Calculations on Ca$_{2}$BiI [No. 156] with DFT-LDA yield a single-crystal elastic constant C11 of 45.60 GPa, a single-crystal elastic constant C12 of 19.46 GPa, a single-crystal elastic constant C13 of 20.94 GPa, a single-crystal elastic constant C33 of 53.75 GPa and a single-crystal elastic constant C44 of -1.39 GPa.
With GGA-PBEsol, we obtain for Rh$_{5}$Ge [No. 12] (-1.5% equibiaxial strain in (001)) a calculated band gap E$_{g}$ of 0.00 eV.
Calculations on LaSb [P4/mmm] with GGA-PBEsol (remark: without LO-TO splitting) yield a maximum zone-center phonon frequency (no LO-TO splitting) of 104 1/cm.
With vdW-DF2, we obtain for CrAs$_{3}$Se$_{6}$S$_{2}$ [No. 12] a density of states within about 0.4 eV of the Fermi energy of 0.400 states/eV per atom, a spin polarization near the Fermi level of 2.66 % and a largest on-site spin moment of 2.424 Bohr magnetons.
With rVV10, we obtain for CdAuF$_{5}$ [No. 2] (in the unit cell of CaAuF$_{5}$) an electron effective mass m* of 1.97 m0.
With GGA-PBEsol, we obtain for BaCuO$_{2}$ [No. 65] a K$_{0}$ of 103 GPa. When BaCuO2 (Im-3m) is measured, the bulk modulus is 114 GPa.
Calculations on PbSnTe$_{2}$ [No. 47] with DFT-LDA (remark: doubtful: it includes the strain energy of another functional's geometry) yield an energy relative to the ordered Pmm2 structure of -1.836 meV/atom.
Calculations on VSn2Se6 [C2/m] with N12-SX (remark: doubtful: the k-mesh, or the interpolation on it, may be too coarse) yield a magnetization M of 0.13 μB/atom.